We ran PBE+D3(BJ) on aluminium trichloride [C2/m] (+1.2% (001) biaxial strain) and found that its CBM effective mass is 1.18 m_e.

When ordered Sr$_{0.5}$Ca$_{0.5}$HfO$_{3}$ [P4/mmm] is calculated with LDA, the CBM effective mass is 0.46 m_e.

We ran PBEsol on ordered Ge$_{0.5}$Si$_{0.5}$O$_{2}$ [Cc] (+1.6% (001) biaxial strain) and found that its CBM effective mass is 0.58 m_e.

We ran LDA on LiLaSb$_{2}$O$_{7}$ [I$\bar{4}$m2] (remark: doubtful: the gap is so narrow that the bands may be inverted) and found that its CBM effective mass is 0.24 m_e.

We ran RPBE on Na$_{2}$LiS$_{3}$ [Amm2] (+2% (001) biaxial strain) and found that its CBM effective mass is 0.37 m_e.

We ran r2SCAN on InAlO$_{3}$ [R3c] (+1.5% (0001) biaxial strain) and found that its CBM effective mass is 0.29 m_e.

When ScBN$_{2}$ [P3m1] is calculated with rev-vdW-DF2, the CBM effective mass is 1.01 m_e.

We ran r2SCAN on La$_{2}$LuAl$_{3}$O$_{9}$ [Cmmm] (1.5 GPa) and found that its CBM effective mass is 0.52 m_e.

When Sc2GaAlO6 [P-6m2] (+0.8% uniaxial strain along [0001]) is calculated with PBEsol, the CBM effective mass is 0.54 m_e.

We ran PBEsol on Mg2Cd2TeSe3 [R3m] and found that its CBM effective mass is 0.11 m_e.

When yttrium monoaluminate [R$\bar{3}$] is calculated with PBE (remark: doubtful), the CBM effective mass is 0.59 m_e.

When TaIrO4 [P21/c] is calculated with PBE (remark: doubtful: the gap is so narrow that the bands may be inverted), the CBM effective mass is 0.83 m_e.

We ran r2SCAN on Al$_{3}$PAsSb [Imm2] (remark: doubtful) and found that its CBM effective mass is 0.35 m_e.

We ran LAK on ordered Ga$_{0.6}$Al$_{0.4}$P [I$\bar{4}$m2] and found that its CBM effective mass is 0.35 m_e.

We ran revPBE+D3(BJ) on sinoite (disilicon dinitride oxide) (-0.5% (001) biaxial strain) and found that its CBM effective mass is 0.47 m_e.

We ran PBEsol on AgThCuS$_{3}$ [Cmcm] (lattice fixed to that of KThCuS$_{3}$) and found that its CBM effective mass is 1.12 m_e.